{"compound": "C6H6ClCuNO3", "space_group": "P-1", "method": "r2SCAN+rVV10", "bulk modulus [GPa]": 28}
{"compound": "SrSi(BO3)2", "space_group": "R-3", "method": "DFT (r2SCAN)", "bulk modulus [GPa]": 143}
{"compound": "Chevrel-phase LuMo6Se8", "method": "DFT (r2SCAN)", "resistivity times mean free path along worst axis [×10⁻¹⁶ Ω m²]": 106}
{"compound": "Nd3MoO7", "space_group": "P212121", "method": "r2SCAN+U", "field gradient Vzz (Mo) [×10²¹ V/m²]": -3.61, "field gradient's asymmetry (Mo)": 0.45, "quadrupole coupling size (Mo) [MHz]": 1.92, "highest NQR line (Mo) [MHz]": 0.556}
{"compound": "BaMgAg2Au", "space_group": "Imm2", "method": "DFT (r2SCAN)", "mean Bader charge (Ba) [e]": 1.28, "mean Bader charge (Mg) [e]": 1.42, "mean Bader charge (Ag) [e]": -0.69, "mean Bader charge (Au) [e]": -1.33}
{"compound": "CoHf3S6", "space_group": "R-3", "method": "DFT (r2SCAN)", "volume [Å³/atom]": 19.4}
{"compound": "Na2LiPSe4", "space_group": "I-4", "method": "r2SCAN+rVV10", "nearest neighbours (P–Se) [Å]": 2.21, "nearest neighbours (Li–Se) [Å]": 2.53, "nearest neighbours (Na–Se) [Å]": 2.86}
{"compound": "NaAgInF6", "space_group": "P42nm", "method": "r2SCAN shifted to the HSE06 gap", "refractive index at long wavelengths": 1.57, "electronic permittivity": 2.47, "refractive index at 589 nm": 1.63, "birefringence at long wavelengths": 0.049, "birefringence at 589 nm": 0.085, "onset of direct absorption at 1 per μm [eV]": 2.50}